Calculated properties

[r2SCAN+rVV10] monoclinic Y6Bi3SbSe2 (C2/m): ρλ along the worst axis = 30.0 ×10⁻¹⁶ Ω m²